DFT results

Compound  System  Functional  Remark  Nuclear quadrupole coupling constant C_Q of ²H [MHz]  EFG asymmetry parameter η
amorphous In-Ga-Zn oxide (In:Ga:Zn = 3:1:1)  H atom (neighbours Ga at 1.66 Å (which has 4 O), In at 2.03 Å (4 O), In at 2.37 Å (5 O); nearest O at 2.18 and 2.44 Å) at an O vacancy holding one H (charge -1; as H on metal; the missing O was bonded to 3 In and 1 Ga; nearest metals Ga at 1.4 Å, In at 2.0 Å, In at 2.5 Å, In at 3.6 Å and Ga at 3.9 Å)  LAK on r2SCAN geometries  such values missed their lab check, which had only other elements; a learned potential made the glass; metals trap two of the electrons, and in HSE06 such forms are almost never as stable as charge +1  0.043  0.52